First-principles data

When rhombohedral Al₂Co₂Ti (R3m) is calculated with mBEEF (remark: doubtful: it includes the strain energy of another functional's geometry), the E_form is -0.17 eV atom⁻¹.

When BeAg2SiSe4 (I-4) is calculated with DFT-r2SCAN, the E_form is -0.48 eV atom⁻¹.

When rhombohedral RbBrF₂ (R3̄m) is calculated with r2SCAN+D3(BJ), the E_form is -1.96 eV atom⁻¹.

We ran GAM on Au5Cu2 (C2/c) (remark: doubtful: it includes the strain energy of another functional's geometry) and found that its E_form is 0.05 eV atom⁻¹.

We ran r2SCAN+SOC on TaNbPd10Ag4 (Cmmm) (remark: doubtful: it includes the strain energy of another functional's geometry) and found that its E_form is -0.30 eV atom⁻¹.

In the lab, ZnTiO3 (R-3) shows a formation enthalpy of -309.1 kcal/mol (298 K). When orthorhombic zinc metatitanate (Cmc2₁) is calculated with DFT-PBEsol, the E_form is -2.40 eV atom⁻¹.

When tetragonal Co₂Fe₃ (P4/mmm) is calculated with DFT (LDA) (remark: doubtful: it includes the strain energy of another functional's geometry), the E_form is -0.03 eV atom⁻¹.

When Cd2SeTe (Pmn21) is calculated with BLYP, the E_form is -0.62 eV atom⁻¹.

We ran DFT-r2SCAN on LiInSe2 (R-3m) and found that its E_form is -0.99 eV atom⁻¹.

We ran DFT-HSE06 on trigonal Al₂Ga₂NP₃ (P3m1) (remark: doubtful: it includes the strain energy of another functional's geometry) and found that its E_form is -0.51 eV atom⁻¹.

When HfNiSi2 (P4/nmm) is calculated with DFT-PBEsol, the E_form is -0.71 eV atom⁻¹.

We ran DFT-r2SCAN on Ta2Se3 (P21/m) and found that its E_form is -0.85 eV atom⁻¹.

We ran PET-OMat-S (machine-learned potential) on hexagonal Cr₃Ta₄ (P6/mmm) and found that its E_form is -0.05 eV atom⁻¹.

When an atomically thin sheet of trigonal GaInSeTe (P3m1) (1 layer) is calculated with PET-MAD-S 1.6+D3(BJ) (machine-learned potential), the E_form is -0.42 eV atom⁻¹.

We ran PET-OMat-S (machine-learned potential) on tetragonal ZnMg₃Se₄ (I4̄2m) and found that its E_form is -1.11 eV atom⁻¹.

We ran r2SCAN+D3(BJ) on Al3GaTe10 (P1) and found that its E_form is -0.35 eV atom⁻¹.

When NbSe2Br2 (C2/m) is calculated with r2SCAN+D3(BJ), the E_form is -1.01 eV atom⁻¹.

We ran DFT-r2SCAN on HfZr2PtAu2Al3 (Amm2) and found that its E_form is -0.88 eV atom⁻¹.

We ran DFT-r2SCAN on Ti2Ni2GaBi (I-42d) and found that its E_form is -0.47 eV atom⁻¹.

When triclinic Ba₂Sb₂As₃P (P1) is calculated with DFT-HSE06 (remark: doubtful: it includes the strain energy of another functional's geometry), the E_form is -0.71 eV atom⁻¹.

We ran SCAN on tetragonal Nb₅HfB₄ (P4/m) (remark: doubtful: it includes the strain energy of another functional's geometry) and found that its E_form is -0.61 eV atom⁻¹.

When triclinic SnNi₈As₂ (P1̄) is calculated with DFT-PBEsol, the E_form is -0.23 eV atom⁻¹.

When BiSb3Si6S18 (P3) is calculated with PET-MAD-S 1.6 (machine-learned potential), the E_form is -0.52 eV atom⁻¹.

We ran PET-OMat-S (machine-learned potential) on trigonal ZnCd₂S₂Te (P3m1) and found that its E_form is -0.59 eV atom⁻¹.